DFT results

Compound  Space group  Case  Functional  Ionisation energy [eV]
Ca5O4Te(001) surface  P2_1/m  -  r2SCAN  5.81
MnHf2O5(110) surface  Cmcm  -  r2SCAN  4.81
Cu2ZnSiTe4(010) surface  Pc  -  r2SCAN  4.81
W2O3(BO3)2(0001) surface  R-3c  -  r2SCAN  7.97
RaCu2ThS4  C2/m  (001) surface  r2SCAN  2.33
Ge3B7As3N7(0001) surface  P-3  -  r2SCAN  5.61
Mg3SiTe(0001) surface  R-3m  -  r2SCAN+rVV10  5.19
bixbyite-type Zr2ON2(111) surface  Ibca  -  r2SCAN  5.21
WO3(10-1) surface  Pbcm  -  r2SCAN  8.15
Li3MoO4  I-42m  (001) surface  r2SCAN+U  4.09
SrSn2Se5(001) surface  Cmcm  -  r2SCAN+rVV10  6.12
NaLiTlMgSbSe4(10-10) surface  P6_3mc  -  r2SCAN  4.55
CdBe4Te5(301) surface  C2  -  r2SCAN+rVV10  5.53
BeAl2C2  P63/mmc  (10-10) surface  r2SCAN  4.02
RhAsSe(100) surface  P2_13  -  r2SCAN  5.14
SrAgSF  P4/nmm  (102) surface  r2SCAN+rVV10  4.23